Mn3HTe2Br (P2221); HSE06+D3; calculated E_g 1.24 eV
strontium indium ruthenium oxide (SrInRuO₅) (Fmmm, No. 69); r²SCAN; calculated E_g 0.46 eV
hafnium ruthenium selenide (HfRu₂Se₆) (Pmn2₁, No. 31); r2SCAN+rVV10; calculated E_g 0.37 eV
samarium manganese germanide (SmMn₂Ge₂) (I4/mmm, No. 139); r²SCAN (remark: 4f levels left out); calculated E_g 0.00 eV
chromium indium arsenide (Cr₂InAs₃) (P3, No. 143); r2SCAN+rVV10; calculated E_g 0.00 eV
intermetallic MgWAg₂ (P2/m, No. 10); r²SCAN; calculated E_g 0.00 eV
intermetallic Fe₃Ru₃Ag (P3m1, No. 156); r²SCAN; calculated E_g 0.00 eV
GdHBr (R3̄m, No. 166); HSE; calculated E_g 0.00 eV
AlO(NO₃) (P2₁/c, No. 14); r2SCAN+rVV10; calculated E_g 4.38 eV
lutetium iron boride (LuFe₁₂B₆) (R3̄m, No. 166); r²SCAN; calculated E_g 0.00 eV
GaAlTeS (R3m, No. 160); G0W0 with spin-orbit coupling; calculated E_g 1.40 eV
cesium beryllium vanadium sulfide (CsBeVS₃) (C222₁, No. 20); r²SCAN; calculated E_g 0.06 eV